Computed values

An O atom (bonded to 3 In and 1 Zn; to 4 In and 1 Zn without the defect; 3.32 Å from the defect) at an O vacancy (charge 0; the missing O was bonded to 4 In; nearest metals In at 1.8 Å, In at 2.0 Å, In at 2.8 Å, In at 2.8 Å and In at 3.7 Å) in amorphous ternary oxide containing indium and zinc in a mole ratio of 5 to 1 was studied in LAK on r²SCAN geometries (remark: such values missed their lab check; a learned potential made the glass; the structure isn't a minimum in HSE06; it may ionize in a larger cell; includes a lasting rearrangement of the glass), where its ¹⁷O quadrupolar coupling constant C_Q equals -1.72 MHz. An O atom (bonded to 2 In and 1 Zn at 1.86 to 2.14 Å) in amorphous In-Ga-Zn oxide (In:Ga:Zn = 2:3:1) (defect-free, quenched sample 2) was studied in r²SCAN with semicore states (remark: such values missed their lab check; a learned potential made the glass), where its ¹⁷O quadrupolar coupling constant C_Q equals 3.56 MHz. Within LAK on r²SCAN geometries, an O atom (bonded to 2 Ga and 2 Zn at 1.90 to 2.10 Å) in amorphous InGaZnO4 quenched at 270 K/ps (pristine, quenched model 8) (remark: such values missed their lab check; a learned potential made the glass) is found to have a ¹⁷O quadrupolar coupling constant C_Q of -2.01 MHz. An O atom (bonded to 3 Ga; 1.67 Å from the defect) at interstitial H (charge -1; as a hydroxyl; nearest metals Ga at 2.4 Å, Ga at 2.7 Å, Ga at 2.8 Å, Ga at 2.9 Å and Ga at 3.1 Å) in amorphous Ga2O3 was studied in HSE06 on r²SCAN geometries (remark: such values missed their lab check; a learned potential made the glass; metals trap two of the electrons, and in HSE06 such forms are almost never as stable as charge +1), where its ¹⁷O quadrupolar coupling constant C_Q equals 4.73 MHz. An O atom (of a hydroxyl; neighbours In at 2.18 Å (which has 6 O), In at 2.19 Å (6 O), In at 2.27 Å (5 O); H at 0.984 Å; 0.98 Å from the defect) at interstitial H (charge +1; as a hydroxyl; nearest metals In at 2.3 Å, In at 2.5 Å, In at 2.6 Å, Ga at 2.6 Å and In at 3.2 Å) in amorphous mixed oxide of indium, gallium and zinc in the atomic proportions 5:1:3 was studied in LAK on r²SCAN geometries (remark: such values missed their lab check; a learned potential made the glass), where its ¹⁷O quadrupolar coupling constant C_Q equals -5.33 MHz and its quadrupolar asymmetry parameter ηQ equals 0.34. An O atom (bonded to 3 In and 1 Zn; 2.56 Å from the defect) at interstitial H (charge +1; as a hydroxyl; nearest metals Ga at 2.4 Å, In at 2.6 Å, In at 2.7 Å, In at 2.8 Å and In at 3.1 Å) in amorphous mixed oxide of indium, gallium and zinc in the atomic proportions 2:1:3 was studied in LAK on r²SCAN geometries (remark: such values missed their lab check; a learned potential made the glass), where its ¹⁷O quadrupolar coupling constant C_Q equals -1.98 MHz. Within LAK on r²SCAN geometries, an O atom (bonded to 1 In and 2 Zn; to 1 In and 3 Zn without the defect; 3.30 Å from the defect) at an O vacancy (charge +2; the missing O was bonded to 2 In and 1 Ga; nearest metals Ga at 2.0 Å, Ga at 2.4 Å, In at 2.4 Å, In at 3.0 Å and Ga at 3.0 Å) in amorphous In-Ga-Zn oxide (In:Ga:Zn = 1:3:2) (remark: such values missed their lab check; a learned potential made the glass; includes a lasting rearrangement of the glass) is found to have a ¹⁷O quadrupolar coupling constant C_Q of 2.80 MHz. An O atom (bonded to 1 Ga and 2 Zn; 2.71 Å from the defect) at an O vacancy (charge +2; the missing O was bonded to 2 Ga and 1 Zn; nearest metals Ga at 1.9 Å, Ga at 2.0 Å, Zn at 2.2 Å, Zn at 3.1 Å and Ga at 3.2 Å) in amorphous Ga-Zn oxide (Ga:Zn = 1:1) was studied in DFT-r2SCAN (remark: such values missed their lab check; a learned potential made the glass), where its ¹⁷O quadrupolar coupling constant C_Q equals 4.77 MHz and its quadrupolar asymmetry parameter ηQ equals 0.68. Within DFT-r2SCAN, an O atom (bonded to 2 In and 1 Ga at 1.81 to 2.16 Å) in amorphous mixed oxide of indium, gallium and zinc in the atomic proportions 2:1:1 (pristine, quenched model 6) (remark: such values missed their lab check; a learned potential made the glass) is found to have a ¹⁷O quadrupolar coupling constant C_Q of 2.98 MHz and a quadrupolar asymmetry parameter ηQ of 0.45. An O atom (bonded to 2 Ga and 2 Zn at 1.86 to 2.11 Å) in amorphous ternary oxide containing gallium and zinc in a mole ratio of 2 to 1 (pristine, quenched model 2) was studied in r²SCAN with semicore states (remark: such values missed their lab check; a learned potential made the glass), where its ¹⁷O quadrupolar coupling constant C_Q equals 3.52 MHz. Within DFT-r2SCAN, an O atom (bonded to 1 In and 2 Ga; 2.73 Å from the defect) at an O vacancy holding one H (charge +1; as H on metal; the missing O was bonded to 1 In and 2 Ga; nearest metals Ga at 2.1 Å, Ga at 2.5 Å, In at 3.1 Å, Ga at 3.2 Å and Ga at 3.6 Å) in amorphous ternary oxide containing indium and gallium in a mole ratio of 2 to 1 (remark: such values missed their lab check; a learned potential made the glass) is found to have a ¹⁷O quadrupolar coupling constant C_Q of 4.53 MHz and a quadrupolar asymmetry parameter ηQ of 0.44. An O atom (bonded to 2 In and 1 Zn at 1.91 to 2.26 Å) in amorphous mixed oxide of indium, gallium and zinc in the atomic proportions 1:1:2 (pristine, quenched model 1) was studied in HSE06 on r²SCAN geometries (remark: such values missed their lab check; a learned potential made the glass), where its ¹⁷O quadrupolar coupling constant C_Q equals 3.98 MHz.